{"compound": "Co₃Fe₂Ni₃", "space_group": "Pmmm, #47", "system": "ε_biax = +4.5% in the (001) plane", "method": "MEAM (force field)", "energy difference ΔE with respect to the unstrained lattice [meV/atom]": 33.82, "mean biaxial stress (tension positive) [GPa]": 9.558}